Within r²SCAN, Pd₃Au₇ [C2/m, #12] is found to have an interband ε2 (0.5 eV) of 67, an interband ε2 (0.75 eV) of 17, an interband ε2 (1 eV) of 18, an interband ε2 (1.25 eV) of 20, an interband ε2 (1.5 eV) of 18 and an interband ε2 (2 eV) of 14.